Calculated properties

GGA-PBE run on Sr2H2BrCl (P4mm) finished: ε(0) = 10.1
r2SCAN+D4 run on LiO4I (I41/a), 2D sheet, layer count 2 finished: hole effective mass (harmonic mean over directions) = 2.237 m₀
PBEsol+U run on Sr2NbTiO6 (P4/mmm), neutral O vacancy (next to 2 Nb), 30-atom cell finished: N(E) within ~0.4 eV of EF = 0.280 states/eV per atom
PBE+D3(BJ) run on wurtzite GaAs (P63mc), neutral As vacancy, 36-atom cell, Ga-rich (remark: doubtful: it includes the strain energy of another functional's geometry) finished: formation energy E_f = 2.29 eV